Crystal, Space group, Method, Main component V_zz of the EFG tensor at Cs [×10²¹ V/m²], Cs quadrupolar asymmetry parameter η_Q, Magnitude of C_Q(Cs) [MHz], Highest NQR transition frequency for Cs [MHz], Main component V_zz of the EFG tensor at Na [×10²¹ V/m²], Na quadrupolar asymmetry parameter η_Q
CsNaSn2I6, R3, r2SCAN+rVV10, 4.11, 0.00, 0.341, 0.073, 0.087, 0.00